orthorhombic NbTi3 (Pmmn) by DFT (r2SCAN) → average volume per atom 17.4 Å³/atom
orthorhombic Au6Ca2GeSi (Pmmn) by DFT (r2SCAN) → theoretical bandgap energy 0.00 eV